linear response in r²SCAN gives Rh4ZnSi2 (space group C2/m, No. 12) an electron-phonon coupling λ of 0.22.

r²SCAN+rVV10, from the optical spectrum predicts that GaSn2Bi (space group I-42d, No. 122) has a plasma energy of the free electrons of 1.54 eV.

r²SCANh predicts that Ca3Nb2O8 (space group R-3m, No. 166) has an electronic permittivity of 3.39, a lowest optical vibration at Γ of -89 cm⁻¹ and a highest vibration at Γ, with the longitudinal shift of 964 cm⁻¹.

PBEsol with the coupling to phonons gives TiNb5C5 (space group Cm, No. 8) a Sommerfeld coefficient γ of 10.52 mJ/(mol K²).

r2SCAN predicts that the Ta4Ru (310) surface (space group I4/m, No. 87) has a surface energy of 2.70 J/m².

HSEsol gives SrSn3Se4 (space group Pm) a formation energy of -0.88 eV per atom.

Meep, on r²SCAN with the gap of VASP's r²SCAN predicts that Ba2CoWO6 (space group Fm-3m, No. 225) (gap: own, wavelength: 193, period: 100, width: 30, height: 150) has a wire-grid extinction ratio at 193 nm of 8.0 dB and a wire-grid transmittance at 193 nm of 52 %.

r2SCAN predicts that Ca2ZnGa7 (space group C2) has a formation energy of -0.43 eV per atom.

G0W0 from r²SCAN predicts that ZrRh6Zn (space group P4/mmm, No. 123) has a lifetime of electrons at 2 eV by G0W0 of 6.3 fs, an inelastic mean free path of electrons at 2 eV by G0W0 of 3.0 nm, an inelastic mean free path of electrons at 5 eV by G0W0 of 1.6 nm, a lifetime of holes at 2 eV by G0W0 of 2.7 fs and an inelastic mean free path of holes at 2 eV by G0W0 of 0.8 nm.

Boltzmann equation in r²SCAN predicts that MgZn7O8 (space group P3m1) has a ratio of the best direction's lattice thermal conductivity to the worst's at 300 K by the Boltzmann equation in r2SCAN of 1.18, a lattice thermal conductivity in its worst direction at 300 K by the Boltzmann equation in r2SCAN of 27.21 W/(m K), a mean width of the phonons, as a share of their frequency, at 300 K by the Boltzmann equation in r2SCAN of 0.90 % and a mean lattice thermal conductivity in r2SCAN at 300 K of 28.84 W/(m K).

HSE06 gives SnP2Se6 (space group R3, No. 146) a theoretical band gap of 1.19 eV.

r2SCAN predicts that the Fe8Co3 (40-3) surface (space group C2/m, No. 12) has a work function of 4.92 eV.

r2SCAN predicts that Sc3BO6 (space group Pnma) has an electronic permittivity by r2SCAN of 3.94.

HSE06+D3 gives YMoO3 (space group Pnma, No. 62) a largest atomic moment of 1.53 μB, a magnetisation of 0.00 T and a lead of parallel spins over the best other order of -141 meV per magnetic atom.

r2SCAN predicts that Hf2NbGe2 (space group P4/mbm, No. 127) has a formation energy of -0.76 eV per atom.

r²SCAN+rVV10 gives LiHf3S6 (space group P-3m1, No. 164) a bulk modulus of 46 GPa.

r2SCAN predicts that Rh4Zn3Sb (space group I4/mmm, No. 139) has a bulk modulus of 194 GPa.

r2SCAN gives TiMo2B2 (space group P4/mbm, No. 127) a net magnetic moment of 0.00 μB per atom.

r2SCAN gives CuCd2GaS4 (space group I-42m, No. 121) a density of 4.63 g/cm³, an energy above competing phases of 26 meV/atom and a cohesive energy of 3.32 eV/atom.

HSE06 predicts that Ag2PbF8 (space group C2/m) has a theoretical least direct gap of 2.53 eV.

PBEsol gives Ti4Cd3 (space group I4/mmm, No. 139) a bulk modulus of 104 GPa.

HSE06 gives ZnInGaTe4 (space group I-4, No. 82) (temperature: 300) a lattice thermal conductivity along c at 300 K by the Boltzmann equation in HSE06 of 4.09 W/(m K).

r²SCAN+rVV10 predicts that the Bi2TiO5 (310) surface (space group Cmc2_1, No. 36) has an ionization potential of 7.00 eV.

r2SCAN predicts that Na2Zn16Al (space group R3m, No. 160) has a bulk modulus of 72 GPa.